First-principles data

## In2Al3AsP4 (R3m), +1.6% biaxial strain in the (0001) plane
DFT-HSE06 results
strain perpendicular to the (0001) plane: -0.832 %

## Zr5Si4 (R-3m), +0.75% isotropic strain within the (0001) plane
DFT-r2SCAN results
strain perpendicular to the (0001) plane: -1.063 %

## Sb4S3 (R-3m), -1% isotropic strain within the (0001) plane
r2SCAN+D3(BJ) results
strain perpendicular to the (0001) plane: 1.710 %

## CuAuBr6 (R-3), -3% isotropic strain within the (0001) plane
DFT-r2SCAN results
strain perpendicular to the (0001) plane: 2.720 %

## Sn2Ta2SSe7 (P3m1), +0.8% biaxial strain in the (0001) plane
r2SCAN+D3(BJ) results
strain perpendicular to the (0001) plane: -0.507 %

## SrAuAs (P-6m2), -1.2% biaxial strain in the (0001) plane
DFT-r2SCAN results
strain perpendicular to the (0001) plane: 0.709 %

## hexagonal Li3Sb, +3.6% isotropic strain within the (0001) plane
DFT-PBEsol results
strain perpendicular to the (0001) plane: -0.104 %

## Ga2Ni4YLa (P-6m2), +2.4% isotropic strain within the (0001) plane
DFT-r2SCAN results
strain perpendicular to the (0001) plane: -2.547 %

## NbTa2N3 (P-6), -1.5% isotropic strain within the (0001) plane
DFT-r2SCAN results
strain perpendicular to the (0001) plane: 0.766 %

## shandite-type Pb2Rh3S2, +0.8% isotropic strain within the (0001) plane
DFT-r2SCAN results
strain perpendicular to the (0001) plane: -0.712 %

## SnGeTe3 (P-31m), -2% biaxial strain in the (0001) plane
r2SCAN+rVV10 results
strain perpendicular to the (0001) plane: 2.050 %

## D019 GaFe3 (P63/mmc), -1.5% isotropic strain within the (0001) plane
DFT-PBEsol results
strain perpendicular to the (0001) plane: 0.825 %

## WTe2 (P-6m2), -0.5% isotropic strain within the (0001) plane
r2SCAN+rVV10 results
strain perpendicular to the (0001) plane: 0.331 %

## Cd5SSeTe3 (R3m), +4.5% isotropic strain within the (0001) plane
DFT-HSE06 results
strain perpendicular to the (0001) plane: -3.349 %

## ordered CrS1.5Se0.5 (P3m1), -0.5% isotropic strain within the (0001) plane
r2SCAN+D3(BJ) results
strain perpendicular to the (0001) plane: 0.355 %

## Co2Fe7 (P-3m1), +1% isotropic strain within the (0001) plane
DFT-PBEsol results
strain perpendicular to the (0001) plane: -0.584 %